Computed values

When the tetragonal AlInAs2(100) [zincblende (110)]/cubic SnTe(100) interface is calculated with r2SCAN+rVV10, the interfacial work of separation is 0.67 J/m², the d_min (film–substrate) is 2.64 Å and the interface dipole potential is 0.42 eV.
We ran r2SCAN+rVV10 on the cubic Fe(110)/cubic IrP3(110) interface (remark: this method failed a lab check: work of separation) and found that its interfacial work of separation is 3.52 J/m².
We ran r2SCAN+rVV10 on the C49 ZrSi2(010)/cubic CdSe(110) interface (remark: this method failed a lab check: work of separation) and found that its interfacial work of separation is 1.58 J/m².
In experiments on Ga on SiO2, the work of adhesion is 0.261 J/m² (303 K, liquid metal, in ultrahigh vacuum, sessile drop). We ran r2SCAN+rVV10 on rutile-type SiO2(100) with a Ga(010) overlayer (remark: this method failed a lab check: a work of adhesion's change between two substrates) and found that its interfacial work of separation is 0.22 J/m², its work of adhesion Wad (at most 2γ_metal) is 0.22 J/m² and its equilibrium contact angle is 147 °.
When the cubic Fe(100)/MoSi2-type OsAl2(001) interface is calculated with r2SCAN+rVV10 (remark: this method failed a lab check: work of separation), the interfacial work of separation is 3.22 J/m².
We ran r2SCAN+rVV10 on the cubic YMg(110)/tetragonal Si3Ge(112) [diamond structure (110)] interface (remark: this method failed a lab check: work of separation) and found that its interfacial work of separation is 2.99 J/m².
When the rock-salt NdTe(100)/TiSi2(111) (Fddd) interface is calculated with r2SCAN+rVV10, the interfacial work of separation is 1.28 J/m², the d_min (film–substrate) is 2.90 Å and the contact potential is -1.26 eV.
We ran r2SCAN+rVV10 on the orthorhombic GeAsSe(001)/cubic KBr(100) interface and found that its interfacial work of separation is 0.20 J/m², its d_min (film–substrate) is 3.47 Å and its interface dipole potential is 0.35 eV.